Task: estimate the HSE06 result for the point defect Si_Hf in ordered Hf₀.₅Zr₀.₅O₂ [No. 7] (total spin moment of 0 μB in the 0 charge state and 1 μB in the -1 charge state, with a metastable structure in the -1 charge state) (remark: it has rearranged away from the named sites; from an extrapolated curve; such barriers missed their lab check, and real ones can be far lower).
Answer: classical capture barrier from the configuration-coordinate curves (electron capture at charge 0) 0.10 eV and Marcus capture barrier (electron capture at charge 0) 0.11 eV

Task: estimate the rev-vdW-DF2//r2SCAN+rVV10 result for the removal of one surface atom as H2O(g) on surface-hydroxylated bixbyite Y₂O₃(111) (3.1 × 10¹⁴ bridging OH/cm²) after HCl uptake of 2.1 × 10¹⁴ cm⁻² (surface unit cell of 1.94 nm²) (remark: not checked against measurements; a rebuilt layer, which a real surface needn't reach; an upper bound).
Answer: removal energy (at the easiest site found, with any ligands taken from the surface) 1.96 eV

Task: estimate the ωB97M-V/C-PCM//B3LYP-D4 with no outer waters result for the aqueous equilibrium [Cu(C6H5N3)(H2O)5]²⁺ + C6H5N3 ⇌ [Cu(C6H5N3)2(H2O)4]²⁺ + H2O (ligand, in any protonation state: benzotriazole) (remark: the same calculation in ωB97M-V/SMD missed its lab check; a structure keeps a stray imaginary mode).
Answer: log10 of the binding constant at 25 °C 3.3

Q: What does r2SCAN+rVV10 give for (0001)-oriented wurtzite Al₀.₆₇Sc₀.₃₃N between short-circuited titanium-terminated TiN(111) electrodes (8 cation planes thick, ordered alloy with zigzag chains of the rarer cation, rock-salt TiN strained to fit the film, single domain, with Al in place of the metal of the electrode's first plane at its top interface, polarized toward the top interface, at the interface that the polarization points toward) (remark: not checked against measurements; the electrode is strained by up to 5.6%)?
A: The areal density of contacts from the film's Al to the electrode's Al is 3.6 per nm², the shortest length of contacts from the film's Al to the electrode's Al is 2.74 Å, the mean length of contacts from the film's Al to the electrode's Al is 2.74 Å, the areal density of contacts from the film's Sc to the electrode's Al is 10.9 per nm², the shortest length of contacts from the film's Sc to the electrode's Al is 3.08 Å and the mean length of contacts from the film's Sc to the electrode's Al is 3.09 Å.